Simulation summary

We ran rev-vdW-DF2 on Ru(CO)5 adsorbed on the Ru(0001) surface precovered with 7.5 × 10^14 CO/cm² (1.59 nm² cell) (remark: this method missed its lab check on clean surfaces; a ligand is bound by another atom than usual; an adsorbed state may be short-lived; it may split as it lands) and found that its coverage-induced change in adsorption energy from the clean surface (positive if weaker) is 0.96 eV.